DFT results

According to r²SCAN, Nb on Zr's site in monoclinic ZrO2 (P21/c) (net spin 1 μB at charge 0 and 2 μB at charge -1) has a mass-weighted displacement ΔQ between the charge states (0/-1) of 1.22 amu^½ Å and a largest displacement of an atom between the charge states (0/-1) of 0.10 Å.

At the RPBE//r2SCAN+rVV10 level, the etch step (*Ge)2(*GeH)Ge(OH) + H2O(g) → (*Ge)(*GeH)Ge(OH)2 + *GeH (H2O breaking the Ge-Ge back bond) on Ge(100)-(2×1), with one OH and one H on each dimer, and every OH on the same side of the row (at the Ge that starts bonded to O at 1.80, Ge at 2.44, Ge at 2.45 and Ge at 2.52 Å, whose 2.45 Å bond breaks, 1.28 nm² cell) (remark: r2SCAN+rVV10 missed its lab check on barriers) shows an activation barrier (from the adsorbed state) of 1.76 eV, a transition-state energy (relative to the separated reactants) of 1.47 eV and a reverse barrier of 0.77 eV.

At the r²SCAN level, N on an interstitial site of the Al-terminated θ-CuAl2(001) / Ta-terminated WC-type TaN(0001) coincidence interface (one solute atom per 1.08 nm², matched at 3:15 surface cells, rotated by 15°, TaN strained by 0.1% and -3.7%) (remark: this method missed its lab check; an idealized interface, with no sites tried inside the TaN; the host has moments that may be an artifact; the conductor would break within itself first; the fracture surfaces are metastable) shows a Rice-Wang change in the work of separation per solute atom (negative if embrittling) (solute on the CuAl2 fracture surface) of 0.01 eV and a change in the work of separation per area (solute on the CuAl2 fracture surface) of 0.00 J/m².

At the RPBE on r2SCAN geometries level, vacancy-assisted antimony migration in NbB2 (niobium diboride) (P6/mmm, #191) (on Nb's site, paired with a vacancy of Nb) (remark: the same calculation in r2SCAN missed its lab check) shows an activation energy of diffusion at a fixed vacancy concentration of 4.72 eV.

At the HSE06 on r2SCAN geometries level, an O atom (bonded to 1 In and 3 Zn at 1.96 to 2.12 Å) (the higher in coupling of 2 such) in amorphous In-Zn oxide (In:Zn = 2:1) (defect-free, quenched sample 7) (remark: such values missed their lab check; a learned potential made the glass; the sign means little, as η is near 1) shows a quadrupole coupling C_Q of ¹⁷O of 2.56 MHz.

According to r2SCAN+rVV10, the band of the symmetric C-H stretch of CH3 bonded to C (the lower in wavenumber of 2 such; one mode per cell) at the reacting site after the step ZnEt2 → ZnEt* + Et* on Rh(111) with no preadsorbed species (1.0 nm² cell) (remark: not checked against measurements; the product may have lower forms) has an infrared intensity (per cell, field normal to the surface) of 1.4 km/mol.

According to ωB97M-V/C-PCM//B3LYP-D4, the breaking of the Ta-O bond in a cluster model of Ta2O5, TaO(OH)2-OTaO(OH)2, on reaction with F⁻ in the aqueous phase (1 further explicit water, etchant at 1 mol/L, a path on which the metal first binds the new group) (remark: this method missed its lab check; the change with temperature is unreliable; the metal has fewer neighbors than in many solids, so may react far more easily than its film; the metal may hold too few waters; with so few waters the barrier may be far off; ωB97M-V's barriers on metals are below measured ones; forms with a further bridge, which can be much lower, were left out) has a log10 of the Eyring rate per bond in s⁻¹ (80 °C, 1 mol/L of etchant) of 3.2.

At the HSE level, N on O's site next to Ta on Hf's site in monoclinic HfO2 (P21/c) (on the O site with 4 Hf neighbours at a mean 2.20 Å, net spin 1 μB at charge -1 and 2 μB at charge -2) (remark: the pair isn't bound at some charges; such barriers missed their lab check, and real ones can be far lower) shows a classical capture barrier from the configuration-coordinate curves (electron capture at charge -1) of 0.10 eV and a Marcus capture barrier (electron capture at charge -1) of 0.10 eV.

According to r2SCAN+rVV10, N_Se + N_Se (top–bottom nearest neighbors) in MoSe2 (2H, free-standing monolayer) (remark: not checked against measurements) has a binding energy (positive if they attract) (between neutral defects) of 0.21 eV.

At the r²SCAN level, hafnium at an interstitial site (Hf_i) in zinc-blende indium phosphide (in the lowest form on its migration path) (remark: this method missed its lab check) shows a relaxation volume (charge +4, Fermi level at the valence band top) of 37.9 Å³ and a relaxation volume (charge +4, Fermi level at the conduction band bottom) of 92.7 Å³.

According to r²SCAN, antipolar orthorhombic (Pbca) ZrO2 with Se on 3.12% of the anion sites (stress-free, Zr32O62Se2 cell) (remark: not checked against measurements) has a shortest edge of the pseudocubic cell of 5.093 Å, a middle edge of the pseudocubic cell of 5.130 Å and a longest edge of the pseudocubic cell of 5.314 Å.

At the HSE06 on r2SCAN geometries level, an O atom (bonded to 1 In, 1 Ga and 2 Zn at 1.87 to 2.10 Å) in amorphous In-Ga-Zn-O (In:Ga:Zn = 3:2:1) (defect-free, quenched sample 8) (remark: such values missed their lab check; a learned potential made the glass) shows a quadrupole coupling C_Q of ¹⁷O of 1.57 MHz.

At the r2SCAN+rVV10 with HSE06 band edges level, carbon replacing lead (C_Pb) in clausthalite (lead selenide) (remark: a lower state may be missing; this method missed its lab check on levels) shows a zero phonon line (hole capture at charge +1) of 0.53 eV, a relaxation energy (hole capture at charge +1) of 0.29 eV, a mean phonon energy (hole capture at charge +1) of 29 meV, a lower bound on the Huang Rhys factor (hole capture at charge +1) of 9.8 and a classical barrier to nonradiative capture (hole capture at charge +1) of 0.05 eV.

According to RPBE//r2SCAN+rVV10, the reaction H(g) + SiH2Cl* → SiH2* + HCl(g) (abstraction by a radical) at a surface C atom at a step's edge on 4H-SiC(0001) with bilayer-height steps and H termination away from the reaction site (a neighbouring C bears H, 2.62 nm² cell) (remark: r2SCAN+rVV10 missed its lab check on barriers) has an activation barrier (from the adsorbed state) of 0.33 eV, a transition-state energy (relative to the separated reactants) of 0.36 eV, a reverse barrier (from the adsorbed products) of 0.63 eV and an overall barrier (largest rise from any state to a later one, desorption included) of 0.36 eV.

At the one-shot HSE06 on r2SCAN+rVV10 orbitals and geometries level, a free-standing (-111) film of 6 cation layers cut from monoclinic (P21/c) HfO2 (with 2 H2O taken up on each face, doped with 2 Gd for Hf and 1 O vacancy per 44 Å² cell, dopants in the second cation layer) (remark: not checked against measurements; sensitive to the arrangement of H; the k-mesh can miss a band edge; 4f levels left out) shows an ionisation energy (face near the dopants) of 6.91 eV, an ionisation energy (far face) of 7.26 eV, an electron affinity (face near the dopants) of 1.11 eV, an electron affinity (far face) of 1.46 eV and a calculated band gap (counting any surface states) of 5.8 eV.

At the r²SCAN level, polar Pca2₁ Hf0.5Zr0.5O2 containing Mg on 6.25% of cation sites together with compensating O-site vacancies on 3.12% of O sites ((111) film at 0% biaxial strain, one quasi-random Hf15Zr15Mg2O62 cell, uniform polarization reversal with oxygen crossing the cation planes, through Pbcm) (remark: not checked against measurements) shows a switching barrier of 170.5 meV per formula unit, an energy of the reversed state relative to the start, with the dopants left in place of 19.0 meV per formula unit and a spontaneous polarization (half the charge switched along c) of 70.0 μC/cm².